First-principles data

compound & system & method & remark & Co 2p3/2 core-level binding energy relative to E$_F$ (calibrated against one experimental peak) [eV] \\
\hline
bare Co(0001) & surface Co atom (bonded to H and 9 Co; level with the adsorbate-free surface's top heavy atom; one of 3 alike) beside reacted AlHMe2 (split into CH3Al (on Co), H (on Co) and CH3 (on Co)), coverage 1.19 per nm² & RPBE ΔSCF on r2SCAN+rVV10 geometries & its lab check passed, but had no case like this; its calibration, in a metal, may not carry over; other products may be lower; about the mean of a spin-split line & 778.17 \\